formula	symmetry	case	functional	remark	result	observed
Cs2PbSn2Te4 (cesium lead tin telluride)	C2/m	(010) surface plane, t_film = 8.8 Å	r2SCAN	-	calculated energy gap 1.16 eV	-
Ta3AlB8 (tantalum aluminum boride)	P6/mmm	neutral aluminum-site vacancy (V_Al), 48-atom supercell, referenced to the pure elements	HSE06	doubtful: it includes the strain energy of another functional's geometry	formation energy E_f -0.14 eV	-
Sc2VRh5B2	P4/mbm	neutral V-on-Rh antisite (14-fold site), 40-atom cell	OFR2	doubtful	density of states N(E) averaged over approximately E_F ± 0.4 eV 0.460 states/eV per atom; spin polarization near the Fermi level 4.62 %; total spin magnetic moment of the cell 3.574 Bohr magnetons; largest local magnetic moment (spin contribution) 1.327 Bohr magnetons	-
Sc2TiO5 (scandium titanium oxide)	Cmcm	(001) surface plane, t_film = 15.0 Å	HSE03	-	calculated energy gap 4.57 eV	-
Ru-Rh-Al compound RuRh4Al5	P4/mmm	palladium-on-ruthenium substitution (Pd_Ru), 1/4 substitution	PET-MAD-S 1.6 (machine-learned potential)	-	substitutional energy -0.48 eV	-
Ru-Ni-Zn compound RuNi6Zn	P4/mmm	neutral zinc-site vacancy (V_Zn), simulation box of 32 atoms	PBEsol	-	density of states N(E) averaged over approximately E_F ± 0.4 eV 1.481 states/eV per atom; spin polarization near the Fermi level -3.74 %; total spin magnetic moment of the cell 2.934 Bohr magnetons; largest local magnetic moment (spin contribution) 0.165 Bohr magnetons	-
RbK2OCl	P4/mbm	-	HSE06	-	C44 10.83 GPa; Poisson's ratio (Hill) 0.256; aggregate compressional wave velocity V_P 3.801 km/s; shear sound speed (polycrystalline) 2.178 km/s; Debye temperature Θ_D from the average sound velocity 235.8 K	-
(0001)-oriented α-quartz silica surface	-	t_film = 5.5 Å	non-SCC DFTB (tight binding)	-	surface energy γ 1.60 J m⁻²	SiO2 (quartz, P3121): mean surface energy 0.78 J/m² (powder)
caesium hexachloroosmate (Cs2OsCl6)	Fm-3m	(111) surface plane, t_film = 11.7 Å	r2SCAN	-	magnetic moment 0.22 Bohr magnetons per atom	-
Li2InSbSe4	I-4m2	-	LDA	doubtful: it includes the strain energy of another functional's geometry	ΔH_mix relative to LiInSe2 (I41/amd) and LiSbSe2 (I41/amd) -0.024 meV/atom	-
alpha-PbO2-type titanium dioxide	-	iridium-on-titanium substitution (Ir_Ti), 1/8 substitution	HSE06	-	calculated highest occupied to lowest unoccupied eigenvalue gap 1.471 eV; total spin magnetic moment of the cell 1 Bohr magnetons; largest local magnetic moment (spin contribution) 0.565 Bohr magnetons	-
strontium thioaluminate (SrAl2S4)	Cccm	neutral oxygen interstitial (O_i), simulation box of 28 atoms	RS-DDH	-	calculated widest gap in the density of states around E_F 4.987 eV; calculated highest occupied to lowest unoccupied eigenvalue gap 4.987 eV	-
CoSn2	I4/mcm	Sc substituting for Co, 1 in 8	PBEsol	-	density of states N(E) averaged over approximately E_F ± 0.4 eV 0.614 states/eV per atom	-
Sn4S3Se3Te2	Pm	neutral tin-site vacancy (V_Sn) (next to 2 S and 4 Se), simulation box of 24 atoms	SOGGA11	-	density of states N(E) averaged over approximately E_F ± 0.4 eV 0.177 states/eV per atom	-
Mg3CuAl3Ge2 (magnesium copper aluminum germanide)	P31m	antimony-on-germanium substitution (Sb_Ge), 1/6 substitution	PBEsol	-	substitutional energy 0.33 eV	-
La2CoRhO6 (lanthanum cobalt rhodium oxide)	R-3	(11-20) surface plane, t_film = 5.6 Å	PBEsol	-	E_vac − E_F 4.72 eV	-
CuZn2P2O8	P-1	-	PBEsol	-	a-axis lattice constant 4.859 angstrom; unit-cell edge length b 5.216 angstrom; cell parameter along the c axis 6.501 angstrom	-
Y2Ge3	Immm	(001) surface, 4.2 Å film	PBEsol	-	surface energy γ 1.82 J m⁻²	-
Fe4PtNi	Pmmm	(110) surface, 6.2 Å film	r2SCAN	doubtful	density of states N(E) averaged over approximately E_F ± 0.2 eV 0.757 states/eV per atom; spin polarization near the Fermi level -62.61 %; largest local magnetic moment (spin contribution) 3.242 Bohr magnetons	-
Ti-Nb-Mn compound Ti2NbMn3	P4/mmm	neutral titanium-site vacancy (V_Ti), simulation box of 24 atoms	r2SCAN	doubtful	density of states N(E) averaged over approximately E_F ± 0.4 eV 0.773 states/eV per atom; spin polarization near the Fermi level -46.39 %; total spin magnetic moment of the cell 11.93 Bohr magnetons; largest local magnetic moment (spin contribution) 3.142 Bohr magnetons	-
Y-Ir compound Y5Ir3	Cc	neutral iridium-site vacancy (V_Ir) (10-fold site), simulation box of 32 atoms	r2SCAN	-	mean outward NN displacement Δr around the defect 0.036 angstrom; greatest distance moved by any host atom 0.158 angstrom	-
Ta2Ge (tantalum germanide)	I4/mcm	-	r2SCAN	-	formation energy -0.33 eV/atom	-
tetragonal yttrium disilicide	-	potassium-on-yttrium substitution (K_Y), 25% K doping	rev-vdW-DF2	-	density of states N(E) averaged over approximately E_F ± 0.4 eV 0.379 states/eV per atom	-
rutile SnO2	P42/mnm	-	HSE06	-	calculated widest gap in the density of states around E_F 2.927 eV; calculated highest occupied to lowest unoccupied eigenvalue gap 2.927 eV	band gap 3.54 eV (rutile, 298 K, direct)